DFT results

| Compound | Symmetry | observed | Functional | Shear modulus [GPa] | Young's modulus [GPa] | Poisson ratio | Density [g/cm³] | Hydrostatic bulk modulus [GPa] | Universal anisotropy index |
|---|---|---|---|---|---|---|---|---|---|
| Ca2Pd2Sn3 | C2/m, #12 | - | r²SCAN | 29.8 | 78.3 | 0.31 | 6.65 | 68.5 | 0.62 |
| Y2CoRuGa | Imm2 | - | r²SCAN | 31.2 | 84.4 | 0.35 | 6.95 | 92.4 | 0.74 |
| NaGaH3BP2O10 | C2/c, #15 | - | r²SCAN | 49.5 | 120 | 0.22 | 3.19 | 68.2 | 0.81 |
| Sc8RhSn2 | Immm, #71 | - | r²SCAN | 39.8 | 101 | 0.27 | 4.74 | 73.1 | 0.08 |
| SrZn2Ga5 | Immm | - | r²SCAN | 31.7 | 80.9 | 0.28 | 6.07 | 58.5 | 0.31 |
| NiRu2Ga3 | P4/mmm | - | r²SCAN | 94.7 | 246 | 0.30 | 9.99 | 205 | 0.09 |
| Zr2AsSe2 | R-3m, #166 | - | r2SCAN+rVV10 | 29.6 | 73.7 | 0.25 | 5.92 | 43.4 | 2.2 |
| Sc2Pt2In3Ge | Cm, #8 | - | r²SCAN | 44.1 | 117 | 0.33 | 9.47 | 111 | 1.3 |
| GePS | Pnna, #52 | - | r2SCAN+rVV10 | 21.3 | 51.8 | 0.21 | 3.34 | 22.5 | 3.3 |
| Sc4Rh5In | P4/mmm, #123 | - | r²SCAN | 68.7 | 180 | 0.31 | 8.14 | 155 | 0.04 |
| Na3Ga3Te2O12 | Ia-3d | - | r²SCAN | 63.6 | 161 | 0.27 | 5.09 | 114 | 0.04 |
| Ni2InP | Pmmn, #59 | - | r²SCAN | 46.6 | 125 | 0.34 | 7.59 | 130 | 1.7 |
| Cu3Al | P4/mmm, #123 | Cu3Al (bcc, Im-3m): Young's modulus 81.4 GPa (polycrystal, 873 K) | r²SCAN | 44.3 | 121 | 0.37 | 7.48 | 152 | 9.1 |
| CdC7H2O6·3H2O | P1, #1 | - | r²SCAN | 13.7 | 35.7 | 0.30 | 2.42 | 20.0 | 4.8 |
| HfCo3B2 | P6/mmm, #191 | - | r²SCAN | 176 | 435 | 0.23 | 10.4 | 273 | 0.06 |
| perovskite SmScO3 | - | - | r²SCAN | 89.4 | 230 | 0.28 | 6.37 | 176 | 0.08 |
| NaGaO2 | R-3m, #166 | NaGaO2 (β-NaFeO2 type, Pna21): density 3.91 g/cm³ | r²SCAN | 84.5 | 210 | 0.24 | 5.08 | 134 | 0.27 |
| IrPd | Pmmn, #59 | - | r²SCAN | 119 | 311 | 0.31 | 17.1 | 265 | 0.47 |
| CrMn2Co | P4/mmm | - | r²SCAN | 97.2 | 230 | 0.18 | 7.28 | 119 | 0.30 |
| HfRu4Zn2Ge | P4/mmm, #123 | - | r²SCAN | 97.7 | 254 | 0.30 | 11.5 | 212 | 0.21 |
| TaNbC | C2/m | - | r²SCAN | 132 | 337 | 0.28 | 11.3 | 253 | 0.69 |
| Eu2Ti2O7 pyrochlore | - | density 6510 kg/m³ | r²SCAN | 103 | 261 | 0.27 | 6.40 | 191 | 0.00 |
| AgC4PN4F2 | Pbcm | - | r²SCAN | 2.8 | 7.6 | 0.38 | 2.16 | 7.9 | 6.8 |
| ZrRh2Si2 | P21/m, #11 | - | r²SCAN | 68.0 | 183 | 0.35 | 7.63 | 199 | 0.56 |